HSE06 gives a Si dangling bond (backed by three Si, a centre of the Pb family) near the interface of Si4O5N2 on Si(001) (0.9 Å into the Si from interface 1, total charge 0, reaction: Si• + H2 → Si-H + H) (remark: one path at one site in one model; the released atom ends up bonded, not free; this method missed its lab check) an ETS − EFS of 0.35 eV.

HSE06-D3(BJ)//r2SCAN+rVV10 gives the etch step (*NH)3SiF + HCl(g) → (*NH)2SiClF + *NH2 (HCl breaking the Si-N back bond; NH in place of three of the site's O neighbours) on α-cristobalite SiO2(101) with 4.9 single silanols per nm² (1.63 nm² cell) (remark: r2SCAN+rVV10 missed its lab check on barriers; a higher saddle may lie on the way; the saddle covers only a later part of the step; the saddle covers only part of the step) an ETS − E_intermediate for the reverse step of 0.26 eV.

r2SCAN gives an O dangling bond (backed by one Si) near the interface of SiO2 on the polar faces of 4H-SiC (3.3 Å into the amorphous SiO2 from interface 1, the Si face, (0001), of 4H-SiC against SiO2, total charge 0, reaction: O-H → bare O + H on a nearby anion) (remark: one path at one site in one model; the products have a lower arrangement; not checked against measurements) an ETS − EFS of 0.05 eV and an energy difference between final and initial states, E_f − Ei of 2.56 eV.

rev-vdW-DF2//r2SCAN+rVV10 gives the etch step (*N)2SiF2 + MeOH(g) → (*N)SiF2(OCH3) + *NH (MeOH breaking the Si-N back bond; once the site has reacted with 1 HF; the site also has a dative bond to *NH2) on β-Si3N4(0001) slab capped with 6.0 NH2/nm² and 6.0 NH/nm² (lateral cell size: 1.50 nm²) (remark: r2SCAN+rVV10 missed its lab check on barriers; other bonds change too) an Ea (reverse) of 2.32 eV.

r2SCAN+rVV10 gives the etch step (*Ge)(*Si)SiCl2 + HCl(g) → (*Si)SiCl3 + *GeH (HCl breaking the Si-Ge back bond; once the site has reacted with 1 HCl) on Si0.5Ge0.5(100)-(2×1) slab with every dimer atom bonded to a single Cl (in-plane supercell area: 1.22 nm2) (remark: this method missed its lab check on barriers; includes the strain of a crowded layer; one random arrangement of the alloy; other bonds change too) an Eb,rev of 0.77 eV.

rev-vdW-DF2//r2SCAN+rVV10 predicts that the reaction AsH2* → AsH* + H* (decomposition of an adsorbed fragment; the group's H moves to a surface Si atom that is two bonds from its site, and its As atom bonds to a surface Si atom that is two bonds from its site) at the two atoms of one dimer (Si-AsH2 and Si-H) on Si(001)-(2×1) with no spectator adsorbates around the reaction site (2.36 nm² simulation cell) (remark: r2SCAN+rVV10 missed its lab check on barriers; a bare dimer is flat rather than buckled in some state; a spin crossing wasn't calculated; its electronic state is in doubt) has an energy barrier of the reverse step of 1.33 eV.

r2SCAN gives host-network oxygen near the interface of a-InGa3Zn2O8 covered by a-Al2O3 (1.6 Å into the amorphous InGa3Zn2O8 from interface 2, total charge +1, reaction: O-H → H on another O, sought towards the channel's middle) (remark: one path at one site in one model; the products have a lower arrangement; not checked against measurements) an ETS − EFS of 0.03 eV and an energy difference between final and initial states, E_f − Ei of 0.55 eV.

HSE06 gives an N dangling bond (backed by two Si and one Ga) near the interface of Si3N4 on the polar faces of GaN (1.1 Å into the amorphous Si3N4 from interface 1, the Ga face, (0001), of GaN against Si3N4, total charge 0, reaction: N• + H2 → N-H + H) (remark: one path at one site in one model; the released atom ends up bonded, not free; an end point may not be fully relaxed; more than one step, with one saddle converged; the path dips below its end; the products have a lower arrangement; not checked against measurements) an ETS − EFS of 1.24 eV.